DFT results

When tetragonal CrMn3Rh12 in P4/mmm is calculated with r²SCAN, the mean Bader basin volume (Cr) is 9.4 Å³, the mean Bader basin volume (Mn) is 9.9 Å³ and the mean Bader basin volume (Rh) is 15.0 Å³. We ran r²SCAN+rVV10 on Sr4YS5 in I4/m and found that its mean Bader basin volume (Sr) is 18.5 Å³, its mean Bader basin volume (Y) is 16.1 Å³ and its mean Bader basin volume (S) is 33.1 Å³.